Calculated properties

Zn6S2Te3Se (Cm) by r2SCAN (remark: doubtful) → direction-averaged optical dielectric constant 6.926, directionally averaged long-wavelength refractive index 2.632
Mg2SCl2 (P-3m1) by rev-vdW-DF2 → lowest optical-branch frequency at the BZ center (negative for an imaginary mode) 98.14 cm^-1, orientation-averaged phonon thermal conductivity at 300 K 5.853 W/m·K, basal-plane (⊥ c) lattice thermal conductivity at T = 300 K 8.091 W/m·K, Tr(κL)/3 at 300 K with zero isotopic mass variance 5.962 W/m·K
NiIrY2B2N2 (P-4m2) by HSE06 → density of electronic states g(E) within roughly 0.2 eV on either side of the Fermi level 0.274 states/eV per atom
ScYGe2O7 (C2) by r2SCAN → calculated minimum direct band gap 4.818 eV